Simulation summary

formula	space group	theory	closest interlayer contact distance [Å]
PdSnTe4	No. 10	r2SCAN+rVV10	3.27
Au2O7Se2	No. 32	r2SCAN+rVV10	2.86
I6Sn2V	No. 12	r2SCAN+U+rVV10	4.13
BiGdI6	No. 5	r2SCAN+rVV10	4.24
cerium tritelluride	No. 63	r2SCAN+rVV10	4.31
Cl2H2Pa	No. 166	r2SCAN+rVV10	3.65
As4Cl2Cu2S3	No. 11	r2SCAN+rVV10	3.25
KAg2IrBr8	P-1	r2SCAN+rVV10	3.41